First-principles data

Mn3Fe3Ge2 [Amm2]
functional: GGA-PBE
unit-cell parameter a: 4.168 Å
b: 5.156 Å
lattice constant c: 8.908 Å